DFT results

α-cristobalite SiO2(101) with 4.9 single silanols per nm², band of the La-O stretch of OH bonded to La (one mode per cell) at the reacting site after the step La-O-H* + HfCl4 → La-O-HfCl3* + HCl (earlier: LaCp3 binds at O-H and loses Cp as CpH, then H2O replaces the grafted group's Cp with OH, releasing CpH (twice)), 1.6 nm² cell | r²SCAN+rVV10 (remark: the product may have lower forms) | average interatomic distance in the bonds that stretch: 2.238 angstrom | axial component of the bond's Cartesian interatomic force constant: 8.7 eV/Å²